First-principles data

formula; method; remark; adsorption energy from the free atom, once it has entered or rearranged the surface [eV]
isolated Fe(ads) at step B (triangular microfacet) of Pd(111); DFT-PBEsol; "the same calculation in r2SCAN+rVV10 missed its lab check on metal adatoms; the program warned about an electronic state; one such structure, met by chance"; -5.563